DFT results

When As$_{2}$NaO$_{7}$Sc [C2, monoclinic] (spin-restricted) is calculated with r2SCAN, the volume is 13.1 Å³ per atom.

We ran r²SCAN+rVV10 on B$_{2}$Rh$_{3}$Sc [P6/mmm, hexagonal] (remark: the magnetic order is undecided) and found that its total magnetic moment per atom is 0.00 Bohr magnetons per atom.

We ran r2SCAN on purple plague (AuAl2) [Fm-3m] and found that its crystal density is 7.68 g cm⁻³, its ΔE vs. competing phases is -183 meV per atom, its cohesive energy of the solid is 4.02 eV per atom and its density of states at the Fermi level is 0.29 per eV per atom. Measurements on it find a density of 7.71 g/cm³ (fcc, X-ray density from lattice constant).

When NaBeF3 [P21/c] is calculated with r²SCAN+rVV10 (remark: without LO-TO splitting), the highest Γ-point phonon frequency is 1009 cm^-1.

When SrScAs [I4/mmm] is calculated with r²SCAN+rVV10, the crystal density is 4.43 g cm⁻³, the cohesive energy of the solid is 4.17 eV per atom and the density of states at the Fermi level is 0.538 per eV per atom.

When F$_{23}$Hg$_{6}$Na$_{3}$Sn$_{4}$ [P1, triclinic] is calculated with r2SCAN, the total magnetic moment per atom is 0.00 Bohr magnetons per atom.

We ran r²SCAN+U on Li$_{3}$MnNiO$_{5}$ [C2/m, monoclinic] and found that its total magnetic moment per atom is 0.00 Bohr magnetons per atom.

We ran r²SCAN+rVV10 on nantokite (copper monochloride) and found that its electron effective mass m* is 0.29 m_0. Experiment gives it an electron mass of 0.4 m_e (cubic (Td), single crystal).

When Ba3Au [R-3m] is calculated with PBE, the volume is 54.4 Å³ per atom.

We ran r2SCAN on Cd$_{2}$GeLi [F$\bar{4}$3m, cubic] and found that its crystal density is 6.49 g cm⁻³, its cohesive energy of the solid is 1.92 eV per atom and its density of states at the Fermi level is 0.361 per eV per atom.

We ran r²SCAN, for the best-conducting or the mean polarisation on aurostibite (gold diantimonide) and found that its lowest plasmon energy for the most conductive or the average polarisation is 15.27 eV.

We ran HSE06 with spin-orbit coupling on cadmium diarsenide [I4$_{1}$22, tetragonal] and found that its E$_{g}$,dir − E$_{g}$ (HSE06+SOC) is 0.57 eV and its HSE06 band gap reduction due to spin-orbit coupling is 0.00 eV.

When Zn2AlSiP4 [I-42m] is calculated with r2SCAN, the total magnetic moment per atom is 0.00 Bohr magnetons per atom.

When ZrRhBi [F-43m] is calculated with r2SCAN, the high-frequency dielectric constant is 17.29, the frequency of the softest optical mode at the Brillouin-zone center is 159 cm^-1 and the highest phonon frequency is 226 cm^-1.

When aluminum orthophosphate [Cc, monoclinic] is calculated with r²SCAN+rVV10, the total magnetic moment per atom is 0.00 Bohr magnetons per atom.

When Cr$_{4}$S$_{3}$Se$_{3}$ [R3, rhombohedral] is calculated with r2SCAN, the m*$_{DOS}$,e is 5.86 m_0, the electron effective mass in the lightest direction is 2.71 m_0, the m*$_{e}$ along the heaviest axis is 2.79 m_0, the CB to CB+1 separation ΔE at the CBM k-point is 0.00 eV, the density of states effective mass of holes m$_{dh}$ is 2.13 m_0 and the smallest principal effective mass of holes is 0.70 m_0.